Simulation summary

- Si0.5Ge0.5(100)-(2×1), with one Cl on each dimer atom, etch step (*Ge)SiCl3 + Cl(g) → *Ge• + SiCl4(g) (Cl• breaking the last Si-Ge back bond, from the Si side; once the site has reacted with 2 Cl2), at a site where one Si atom starts bonded to Cl at 2.07, Cl at 2.07, Cl at 2.09, Cl at 2.68, Ge at 2.55 Å, 1.22 nm² cell: transition-state theory on RPBE//r²SCAN+rVV10 (remark: r2SCAN+rVV10 missed its lab check on barriers; includes the strain of a crowded layer; one random arrangement of the alloy; semilocal DFT tends to lower or remove radicals' barriers; without the halogen atom's spin-orbit coupling) log10 of the rate per empty site in s⁻¹ for gas-phase reactant at 1 Torr crossing the barrier at 25 °C -0.4, log10 of the rate per empty site in s⁻¹ for gas-phase reactant at 1 Torr crossing the barrier at 250 °C 1.7, log10 of the rate per empty site in s⁻¹ for gas-phase reactant at 1 Torr crossing the barrier at 600 °C 2.8
- chlorinated α-Al2O3(0001), with 5.1 terminal Cl and 5.1 bridging OH per nm², reaction O-H* + BCl3 → O-BCl2* + HCl (first ligand exchange), 1.37 nm² cell: transition-state theory on r²SCAN+rVV10 (remark: this method missed its lab check on barriers) log10 reaction rate (s⁻¹ per free site, from the gas, 1 Torr, 100 °C) -18.8, log10 reaction rate (s⁻¹ per free site, from the gas, 1 Torr, 200 °C) -14.2, log10 reaction rate (s⁻¹ per free site, from the gas, 1 Torr, 300 °C) -11.1, log10 reaction rate (s⁻¹ per free site, from the gas, 1 Torr, 400 °C) -8.9, log10 of the first-order rate constant in s⁻¹ for barrier crossing from the adsorbed state at 100 °C -10.6, log10 of the first-order rate constant in s⁻¹ for barrier crossing from the adsorbed state at 200 °C -5.5